| Crystal | Space group | System | Method | Remark | Result | observed |
|---|---|---|---|---|---|---|
| trigonal YCu3(OH)6Cl3 | P-3m1 | - | r2SCAN | without LO-TO splitting | highest phonon wavenumber at q = 0 (without LO–TO splitting) 3560 cm⁻¹ | - |
| monoclinic AuAsO3 | C2/m | electrons | HSE06+SOC | - | absolute Seebeck coefficient S(T = 900 K) at doping level N = 1e+18 cm⁻³ -109 μV K⁻¹; absolute Seebeck coefficient S(T = 900 K) at doping level N = 1e+19 cm⁻³ -184 μV K⁻¹; absolute Seebeck coefficient S(T = 900 K) at doping level N = 1e+20 cm⁻³ -147 μV K⁻¹ | - |
| orthorhombic Ga5P3Se2S | Pmm2 | - | r2SCAN | - | Fröhlich coupling constant α for electrons 0.343; electron polaron stabilization energy 12 meV; polaron mass for electrons 0.25 m₀; hole polaron coupling constant (Froehlich alpha) 0.784; binding energy E_pol of a hole polaron 28 meV; h⁺ polaron eff. mass 1.2 m₀ | - |
| rutile-type CoF2 | - | - | r2SCAN+U | - | rms thermal displacement of Co atoms parallel to c at 298 K 0.071 Å; 298 K rms displacement ⟨u_⊥c²⟩^(1/2) of cobalt atoms 0.087 Å; rms thermal displacement of F atoms parallel to c at 298 K 0.089 Å; 298 K rms displacement ⟨u_⊥c²⟩^(1/2) of fluorine atoms 0.117 Å | - |
| trechmannite AgAsS2 | - | holes | HSE06+SOC | - | absolute Seebeck coefficient S(T = 600 K) at doping level N = 1e+18 cm⁻³ 768 μV K⁻¹; absolute Seebeck coefficient S(T = 600 K) at doping level N = 1e+19 cm⁻³ 569 μV K⁻¹; absolute Seebeck coefficient S(T = 600 K) at doping level N = 1e+20 cm⁻³ 371 μV K⁻¹; absolute Seebeck coefficient S(T = 600 K) at doping level N = 1e+21 cm⁻³ 170 μV K⁻¹ | - |
| orthorhombic LiO2 | - | evaluated at temperature T = 300 K | r2SCAN | - | cubic force at classical thermal amplitudes (% of harmonic) 22; four-phonon scattering as a percentage of all scattering of heat-carrying phonons 15; wave-like tunneling share of κL in percent 7 | - |
| monoclinic AgPSe3F6 | C2/m | holes | HSE06+SOC | - | absolute Seebeck coefficient S(T = 600 K) at doping level N = 1e+18 cm⁻³ 731 μV K⁻¹; absolute Seebeck coefficient S(T = 600 K) at doping level N = 1e+19 cm⁻³ 533 μV K⁻¹; absolute Seebeck coefficient S(T = 600 K) at doping level N = 1e+20 cm⁻³ 337 μV K⁻¹; absolute Seebeck coefficient S(T = 600 K) at doping level N = 1e+21 cm⁻³ 156 μV K⁻¹ | - |
| trigonal PbB2O3F2 | P31m | - | r2SCAN | - | vibrational Helmholtz free energy at 50 K 98 meV/atom; vibrational Helmholtz free energy at 100 K 96 meV/atom; vibrational Helmholtz free energy at 200 K 88 meV/atom; vibrational Helmholtz free energy at 298 K 74 meV/atom; vibrational Helmholtz free energy at 600 K 2 meV/atom; vibrational Helmholtz free energy at 1000 K -144 meV/atom | - |
| monoclinic BaPt2S4 | P21/m | electrons | r2SCAN+SOC | - | max. power factor/τ (T = 300 K) 7.0 ×10¹⁰ W/(m K² s); max. power factor/τ (T = 600 K) 16 ×10¹⁰ W/(m K² s); max. power factor/τ (T = 900 K) 24 ×10¹⁰ W/(m K² s) | - |
| RuO2 | P42/mnm | - | r2SCAN | may be too low, without LO-TO splitting | highest phonon frequency ω_max 707 cm⁻¹ | - |
| AgPN2 | I-42d | - | r2SCAN | signs depend on the cell's orientation | piezoelectric constant d14 2.0 pC/N; piezoelectric constant d36 2.5 pC/N | - |
| monoclinic CuAlTe2 | Pm | - | r2SCAN+rVV10 | - | highest phonon frequency ω_max 356 cm⁻¹; maximum longitudinal phonon frequency at the Gamma point 356 cm⁻¹; DOS-weighted average phonon frequency ωav 142 cm⁻¹; Debye temperature from the mean phonon frequency 273 K; maximum phonon gap 98 cm⁻¹; ZPE 26.4 meV/atom | CuAlTe2 (chalcopyrite, I-42d): Debye temperature 303 K |
| GaAsO4 | C2221 | - | r2SCAN | - | rms displacement of Ga along the a axis at 298 K 0.105 Å; RMS atomic displacement (Ga, b axis, 298 K) 0.105 Å; rms thermal displacement of Ga atoms parallel to c at 298 K 0.100 Å; rms displacement of As along the a axis at 298 K 0.101 Å; RMS atomic displacement (As, b axis, 298 K) 0.097 Å; rms thermal displacement of As atoms parallel to c at 298 K 0.096 Å | - |
| monoclinic SiP2O7 | - | - | r2SCAN | - | rms displacement of O along the a axis at 298 K 0.078 Å; RMS atomic displacement (O, b axis, 298 K) 0.078 Å; rms thermal displacement of O atoms parallel to c at 298 K 0.079 Å | - |
| monoclinic LiCuF4 | P21/c | - | r2SCAN | - | lithium phonon band centre 299 cm⁻¹; copper phonon band centre 290 cm⁻¹; fluorine phonon band centre 307 cm⁻¹ | - |
| ZrPN3 | C2/c | at 600 K | r2SCAN | - | cubic force at classical thermal amplitudes (% of harmonic) 17; four-phonon scattering as a percentage of all scattering of heat-carrying phonons 11; wave-like tunneling share of κL in percent 18 | - |
| orthorhombic CuSnAsS4 | Imma | electrons | HSE06+SOC | - | absolute Seebeck coefficient S(T = 600 K) at doping level N = 1e+18 cm⁻³ -476 μV K⁻¹; absolute Seebeck coefficient S(T = 600 K) at doping level N = 1e+19 cm⁻³ -299 μV K⁻¹; absolute Seebeck coefficient S(T = 600 K) at doping level N = 1e+20 cm⁻³ -149 μV K⁻¹ | - |
| monoclinic TlSbP2S6 | P21 | electrons | HSE06+SOC | - | max. power factor/τ (T = 300 K) 6.8 ×10¹⁰ W/(m K² s); max. power factor/τ (T = 600 K) 15 ×10¹⁰ W/(m K² s); max. power factor/τ (T = 900 K) 18 ×10¹⁰ W/(m K² s) | - |
| Zn2SiO4-III | Pnma | electrons | HSE06+SOC | - | absolute Seebeck coefficient S(T = 600 K) at doping level N = 1e+18 cm⁻³ -461 μV K⁻¹; absolute Seebeck coefficient S(T = 600 K) at doping level N = 1e+19 cm⁻³ -267 μV K⁻¹; absolute Seebeck coefficient S(T = 600 K) at doping level N = 1e+20 cm⁻³ -102 μV K⁻¹ | - |
| double perovskite Ca2InSbO6 | - | - | r2SCAN | - | 1D u_rms(Ca) at 298 K 0.082 Å; 1D u_rms(In) at 298 K 0.061 Å; 1D u_rms(Sb) at 298 K 0.053 Å; 1D u_rms(O) at 298 K 0.084 Å | - |
| monoclinic Sr3CuIrO6 | C2/c | - | r2SCAN and HSE06 | - | static εr 12.0 | - |
| Ca3ZnGe5O14 | P321 | - | HSE06 | - | ion-clamped dielectric constant 3.21; optical index n 1.79; birefringence Δn 0.003; sub-gap reflectivity R 0.080; optical polarizability 28.6 Å³ per formula unit | - |
| K2AgBi | Cmcm | - | HSE06+SOC | - | undoped a-axis Seebeck coefficient at 600 K -795 μV K⁻¹; undoped a-axis Seebeck coefficient at 900 K -544 μV K⁻¹; intrinsic b-axis thermopower at 600 K -433 μV K⁻¹; intrinsic b-axis thermopower at 900 K -289 μV K⁻¹; thermoelectric power of the undoped crystal parallel to the c axis at 600 K -666 μV K⁻¹; thermoelectric power of the undoped crystal parallel to the c axis at 900 K -488 μV K⁻¹ | - |
| hexagonal Cu6GeNbS8 | P63mc | evaluated at temperature T = 600 K | r2SCAN | - | cubic force at classical thermal amplitudes (% of harmonic) 29; four-phonon scattering as a percentage of all scattering of heat-carrying phonons 21; wave-like tunneling share of κL in percent 9 | - |